Simulation summary

[r2SCAN+D3(BJ)] Hf2Sn3S6Se4 (P3m1), at 3 GPa: reciprocal of the direction-averaged inverse hole effective mass = 0.585 m_0
[rVV10] C2H10N2O5 (P21212): reciprocal of the direction-averaged inverse hole effective mass = 4.369 m_0